formula  system  method  remark  result
TiN (100), bare  reaction TiI4 → TiI3* + I* at a full inhibitor layer of aniline (bound by aniline → C6H6N* + ½ H2; 4.5 per nm²), in-plane cell area 1.78 nm², pressure of the gas 10 Pa  transition-state theory on r2SCAN+rVV10  not checked against measurements; an unconfirmed saddle; with estimated vibrations  log10 of the prefactor of the reaction from the adsorbed state in s⁻¹ (400 °C) 12.3; log10 of the rate constant of the reaction from the adsorbed state in s⁻¹ (400 °C) -2.0
amorphous HfO2 with 6.7 OH/nm²  reaction O-H* + Hf(NMe2)4 → O-Hf(NMe2)3* + HNMe2 (Hf(NMe2)4 = tetrakis(dimethylamido)hafnium) at a full inhibitor layer of butanoic acid (bound by nPrCOOH + OH* → C4H7O2* + H2O; 5.0 per nm²), A = 1.19 nm² per cell  ωB97M-V//r2SCAN+rVV10  not checked against measurements; from a constrained structure, not a true saddle; one patch of a glass that a learned potential made  transition-state energy (relative to the separated reactants) 4.71 eV; activation barrier (from the adsorbed state) 5.52 eV; shift of the transition-state energy by the inhibitor (inhibited less uninhibited surface, each at its best site) 6.84 eV
W(110) (clean surface)  reaction WF6 → WF5* + F* at a full inhibitor layer of butanethiol (bound by BuSH → C4H9S* + ½ H2; 6.1 per nm²), in-plane cell area 1.48 nm², pressure of the gas 10 Pa  transition-state theory on optB88-vdW//r2SCAN+rVV10  not checked against measurements; from a constrained structure, not a true saddle; its electronic state is in doubt; the adsorbed precursor is ionized, so this holds only at about one per cell; the inhibitors move aside, over an unknown barrier; the top may be a constrained point on the way into the layer; with estimated vibrations  Arrhenius activation energy of the reaction from the adsorbed state (400 °C) 3.24 eV; log10 of the rate constant of the reaction from the adsorbed state in s⁻¹ (400 °C) -12.1
Ru(0001) (clean surface)  bis(ethylcyclopentadienyl)ruthenium adsorbed on a full inhibitor layer of benzoic acid (bound by PhCOOH → C7H5O2* + ½ H2; 1.9 per nm²), A = 1.57 nm² per cell  r2SCAN+rVV10  not checked against measurements  molecular adsorption energy (negative if bound) -0.96 eV
amorphous SiO2 with a methylated surface, used as a model of SiOCH, having 2.8 Si-CH3 and 1.4 OH per square nanometer  tris(dimethylamino)silane adsorbed on a full inhibitor layer of (dimethylamino)trimethylsilane (bound by SiMe3(NMe2) + H* → SiC3H9* + C2H7N; 0.7 per nm²), A = 1.45 nm² per cell  HSE06-D3(BJ)//r2SCAN+rVV10  not checked against measurements; one patch of a glass that a learned potential made; the slab may have a lower form  molecular adsorption energy (negative if bound) -0.84 eV
Pt(111) (clean surface)  HfCl4 adsorbed on a full inhibitor layer of butanal (bound by butanal → C4H7O* + ½ H2; 5.4 per nm²), A = 1.67 nm² per cell  r2SCAN+rVV10  the adsorbed precursor has a lower state, perhaps behind a barrier; the reference layer relaxed to a lower form  shortest distance from the molecule's Hf to an inhibitor's H 2.98 Å; height of the precursor's Hf above the undisturbed layer's top heavy atom 3.0 Å; net Bader charge of the adsorbed molecule 0.01 e
amorphous Al2O3 with 7.2 OH/nm²  bis(acetylacetonato)dioxomolybdenum adsorbed on a full inhibitor layer of aniline (bound by aniline + OH* → C6H6N* + H2O; 4.5 per nm²), in-plane cell area 1.11 nm², pressure of the gas 10 Pa  transition-state theory on HSE06-D3(BJ)//r2SCAN+rVV10  not checked against measurements; crowded by its periodic images; one patch of a glass that a learned potential made; the slab has a lower form; with estimated vibrations  log10 of the equilibrium fractional coverage by the intact molecule, ignoring reactions (250 °C) -6.8
Cu(111) (clean surface)  reaction [C4H3S]* + Ru(tmm)(CO)3 → [C4H3S]Ru(tmm)(CO)2* + CO (Ru(tmm)(CO)3 = tricarbonyl(trimethylenemethane)ruthenium) at a full inhibitor layer of thiophene (bound by thiophene → C4H3S* + ½ H2; 4.7 per nm²), in-plane cell area 1.48 nm², pressure of the gas 10 Pa  transition-state theory on optB88-vdW//r2SCAN+rVV10  not checked against measurements; a higher saddle may lie on the way; from a constrained structure, not a true saddle; other bonds change too; the constraint may raise the top; with estimated vibrations  log10 of the net rate per site in s⁻¹, ignoring competing reactions (150 °C) -21.4; log10 of the net rate per site in s⁻¹, ignoring competing reactions (250 °C) -17.6; log10 of the net rate per site in s⁻¹, ignoring competing reactions (350 °C) -14.9
clean distorted cubic-phase TaN(100)  butanal adsorbed, A = 1.54 nm² per cell  r2SCAN+rVV10  a bond of the adsorbed molecule is much longer than in the gas; its electronic state is in doubt; the ideal slab's distortion is peculiar to this cell  shortest distance from the molecule's O to the surface's Ta 1.91 Å; shortest distance from the molecule's C to the surface's Ta 2.27 Å; elongation of the molecule's most stretched C-O bond on adsorption 21 %; net Bader charge of the adsorbed molecule -1.06 e
Mo(110) (clean surface)  reaction C8H17S* → C8H17* + S* at a full inhibitor layer of 1-octanethiol (bound by OctSH → C8H17S* + ½ H2; 5.9 per nm²), A = 1.54 nm² per cell  transition-state theory on optB88-vdW//r2SCAN+rVV10  r2SCAN+rVV10 missed its lab check on layers' densities and losses; with estimated vibrations  Arrhenius activation energy of the forward reaction (250 °C) 0.64 eV; log10 of the rate constant of the forward reaction in s⁻¹ (250 °C) 7.2; log10 of the forward rate per site in s⁻¹, ignoring the reverse reaction (250 °C) 7.2
amorphous Si3N4 with 4.3 NH2 and 4.3 NH per nm², carrying the product of Ru(PhEt)(Et-chd) → Ru(PhEt)* + Et-chd  reaction Ru(PhEt)* + H2 → RuH(PhEt·H)*, in-plane cell area 1.16 nm², pressure of the gas 10 Pa  transition-state theory on r2SCAN+rVV10  not checked against measurements; a lower path may exist; a spin crossing wasn't calculated; includes a rearrangement of the surface; its edge-sharing tetrahedra may be unusually reactive; one patch of a glass that a learned potential made; the path runs on past a lower product; the precursor's own reaction is doubtful; the product can fall back, so it assumes a further step that takes 1 s; the reference surface relaxed to a lower form; the slab has a lower form; the surface rearranged as it relaxed  log10 of the net rate per site in s⁻¹, ignoring competing reactions (150 °C) -8.9; log10 of the net rate per site in s⁻¹, ignoring competing reactions (250 °C) -7.0; log10 of the net rate per site in s⁻¹, ignoring competing reactions (350 °C) -5.9; log10 of the net rate per site in s⁻¹, ignoring competing reactions (450 °C) -5.2
H-passivated Si(100)-2×1 with each dimer atom bonded to one H  reaction SnCl4 → SnCl3* + Cl*, in-plane cell area 1.18 nm², pressure of the gas 10 Pa  transition-state theory on rev-vdW-DF2//r2SCAN+rVV10  this method missed its lab check on sticking probabilities; an approximate top, which may be no true saddle; with estimated vibrations  log10 of the rate constant of the reaction from the adsorbed state in s⁻¹ (250 °C) 2.1